Ta (elemental tantalum) (Im-3m), (110) slab, 13.9 Å thick
functional: DFT-PBEsol
surface energy: 2.60 J/m²
experimental value: Ta (Im-3m): mean surface energy = 2.5 J/m² (solid at melting point)

TiSnS4 (Imma), (110) surface, 10.0 Å film
functional: DFT-PBEsol
ionization energy: 6.21 eV

In6P2Sb3As (Pmm2)
functional: DFT-r2SCAN
formation energy: -0.27 eV per atom

tin silicide SnSi5 (P3m1)
functional: DFT-PBE
remark: doubtful: the gap is so narrow that the bands may be crossed or inverted
theoretical smallest direct gap: 0.346 eV

cobalt nickel silicide Co3NiSi8 (Pm-3m)
functional: LAK
remark: doubtful
density of states within about 0.4 eV of the Fermi level: 0.279 states/eV per atom

Ge2BiSbTe5 (Cm), (010) surface, 9.1 Å film
functional: DFT-HSE06
theoretical smallest direct gap: 0.517 eV

indium gallium antimonide In6GaSb7 (R3m), neutral indium antisite on the antimony site (site 5 of 7), 42-atom supercell, referenced to the pure elements
functional: DFT-PBE
formation energy: 1.27 eV

full-Heusler TiRu2Al, (110) slab, 8.5 Å thick
functional: DFT-PBEsol
surface energy: 2.58 J/m²

GaPb2Sn2 intermetallic (P2/c), (100) slab, 12.2 Å thick
functional: DFT-PBEsol
surface energy: 0.46 J/m²

Mg2Zn intermetallic (I4/mmm), (101) slab, 15.5 Å thick
functional: DFT-PBE
remark: doubtful
density of states within about 0.2 eV of the Fermi level: 0.436 states/eV per atom

Mg2AlIn (P2/m), neutral Al-on-Mg antisite (next to 4 Al, 2 In and 6 Mg), 32-atom cell
functional: DFT-r2SCAN
density of states within about 0.4 eV of the Fermi level: 0.371 states/eV per atom

Zn2PBr (R3m), isolated sheet, thickness 1 layer
functional: PET-OMAD-S+D3(BJ) (machine-learned potential)
cleavage energy: 0.45 J/m²